First-principles data

| Formula | Space group | Theory | Electrons per atom (filled shells, Cd 4d) | Band centre from the valence band top (filled shells, Cd 4d) [eV] | Electrons per atom (filled shells, Zn 3d) | Band centre from the valence band top (filled shells, Zn 3d) [eV] | Electrons per atom (filled shells, Te 5s) | Band centre from the valence band top (filled shells, Te 5s) [eV] |
|---|---|---|---|---|---|---|---|---|
| CdZn4Te4S | Imm2 | r2SCAN+rVV10 | 10 | -8.52 | 10 | -6.88 | 1.9 | -11.15 |